Task: estimate the r²SCAN result for WVC₂ in Pmm2, No. 25.
Answer: formation enthalpy -0.16 eV/atom

Q: What does r²SCAN give for CdSnO₂ in P4/nmm, No. 129 (remark: doubtful: it includes the strain energy of another functional's geometry)?
A: The formation enthalpy is -1.12 eV/atom.

Task: estimate the LDA result for ordered In₀.₅GaAl₀.₅S₃ in R3, No. 146.
Answer: formation enthalpy -0.79 eV/atom

Task: estimate the rev-vdW-DF2 result for ReSnS₂Se₂ in P3m1, No. 156.
Answer: formation enthalpy -0.14 eV/atom